Simulation summary

crystal; space group; system; theory; result
Pt2Pd3Ge2Si3; P3m1; at 2.5 GPa; DFT (r2SCAN); computed band gap E_g 0.00 eV
Al2AsSb; R3m; +1% biaxial strain in the (0001) plane, other dimensions held; DFT-PBEsol; "average nearest-neighbor distance 2.532 Å; shortest bond length from Al to its first coordination sphere 2.474 Å; longest Al–X distance (X = first-shell neighbor) 2.673 Å"